DFT results

Crystal, Space group, System, Functional, Remark, log10 of the vacancy-to-host-atom ratio at which half of the boron is trapped at 100 °C, log10 of the vacancy-to-host-atom ratio at which half of the boron is trapped at 400 °C, log10 of the vacancy-to-host-atom ratio at which half of the boron is trapped at 800 °C
Nb, "Im-3m, no. 229", B trapped at a vacancy, PBEsol on rescaled r2SCAN geometries, not checked against measurements, -24.8, -14.6, -9.9